Calculated properties

Task: estimate the transition-state theory on rev-vdW-DF2//r²SCAN+rVV10 (no better than guessing on published processes) result for the initial uptake of MoCl5 after the inhibitor 1,3-dimethylimidazol-2-ylidene (100 Pa; a full layer wherever it stays) on bare Mo(110) versus amorphous Si3N4 with 4.3 NH2 and 4.3 NH per nm² (precursor at 10 Pa) (remark: this method missed its lab check on sticking probabilities; first steps on ideal surfaces, not a film's selectivity; one patch of a glass that a learned potential made; the slab has a lower form; this approach missed its lab check on selectivity; uptake on Mo(110) may be too high; uptake on Si3N4 may be too high).
Answer: log10 of the relative uptake rate on Mo(110) versus Si3N4 at 250 °C 0.0 and log10 of the relative uptake rate on Mo(110) versus Si3N4 at 400 °C 0.5

Q: What does DFT-r2SCAN give for an As_O center in bixbyite In2O3 (Ia-3) (charge state +1)?
A: The net Bader charge of one oxygen atom located 1.9 Å from the centre of the defect is -1.22 e, the net Bader charge of one indium atom located 2.4 Å from the centre of the defect is 1.62 e, the 2-atom average of the In net atomic charge (Bader) at 2.6 Å from the defect center is 1.77 e, the net Bader charge of one oxygen atom located 3.0 Å from the centre of the defect is -1.28 e, the 2-atom average of the O net atomic charge (Bader) at 3.1 Å from the defect center is -1.29 e and the net Bader charge of one indium atom located 3.2 Å from the centre of the defect is 1.86 e.

Q: What does r²SCAN-D4//ωB97X-D3(BJ) give for the gas-phase dissociative ionization e⁻ + MoCl2(PMe3) → MoCl2⁺ + PMe3 + 2 e⁻ (remark: not checked against measurements)?
A: The 0 K thermochemical limit for the reaction is 10.32 eV.

Q: What does DFT-r2SCAN give for ZrO2 in the monoclinic P21/c phase with Ce on 6.25% of cation sites, the dopants occupying adjacent cation planes in turn, planes perpendicular to the polar-phase b axis (Zr30Ce2O64 cell at its equilibrium lattice parameters) (remark: not checked against measurements)?
A: The average high-frequency dielectric constant ε∞ is 4.97.